First-principles data

Crystal & Symmetry & Method & Result \\
\hline
ScAu$_{2}$Zn$_{2}$ & I4/mmm & r²SCAN & absolute value of the nuclear quadrupole coupling constant of zinc 8.85 MHz; highest NQR transition frequency for Zn 2.66 MHz \\
FrBaNbS$_{4}$ & P2$_{1}$/m & r²SCAN+rVV10 & E above hull 0.0 meV atom⁻¹; mass per unit volume 4.29 g cm⁻³; formation energy with SOC -1.688 eV per atom \\
Ba$_{4}$GaO & Pmn2$_{1}$ & r²SCAN & saturation magnetisation μ_0M_s 0.055 T; electron spin polarisation at ε$_{F}$ 60 % \\
La$_{6}$Si$_{2}$Te$_{3}$Se & C2/m & r²SCAN+rVV10 & unscreened Drude plasma energy 3.11 eV; smallest eigenvalue of the unscreened plasma frequency tensor 2.83 eV; energy of the lowest plasmon mode 0.93 eV; optical transparency window width ΔE above the plasmon 0.00 eV; opaque-surface solar absorptance α$_{sol}$ 66 %; VLT (10 nm film) 51 % \\
SrNiPt$_{2}$Ga$_{4}$ & R-3m & r²SCAN & absolute value of the nuclear quadrupole coupling constant of nickel 2.12 MHz; highest NQR transition frequency for Ni 1.06 MHz \\
RhGaAl$_{2}$ & Cmcm & r²SCAN & minimum Rh–Al interatomic distance 2.54 Å; minimum Rh–Ga interatomic distance 2.60 Å \\
La$_{2}$Ni$_{4}$SnP$_{3}$ & P-4m2 & r²SCAN & ρλ along the worst axis 27.5 ×10⁻¹⁶ Ω m² \\
ScZn$_{2}$Si$_{2}$ & C2/m & r²SCAN & stiffness matrix element C$_{44}$ 62.7 GPa; stiffness matrix element C$_{55}$ 49.0 GPa; stiffness matrix element C$_{66}$ 57.3 GPa; stiffness matrix element C$_{15}$ -25.6 GPa; stiffness matrix element C$_{25}$ -2.9 GPa; stiffness matrix element C$_{35}$ -19.7 GPa \\